First-principles data

We ran RPBE at r2SCAN's lattice on Ga on Al's site next to Si on Al's site in α-Al2O3 in R-3c (charge -1, C3 symmetry) and found that its average Si–O bond length over 6 bonds to the defect Si is 1.818 Å.